First-principles data

compound  case  method  remark  harmonic wavenumber [cm-1]
α-cristobalite SiO2(101) surface with 4.9 single silanol groups per nm²  band of the bend of OH bonded to Si (the higher in wavenumber of 2 such; one mode per cell) at the reacting site after the step B-O-H* + HfCl4 → B-O-HfCl3* + HCl (earlier: BCl3 binds at O-H and loses Cl as HCl, then H2O replaces the grafted group's Cl with OH, releasing HCl (twice)), cell covering 1.6 square nanometres  rev-vdW-DF2  such values missed their lab check in r2SCAN+rVV10; the product may have lower forms  1051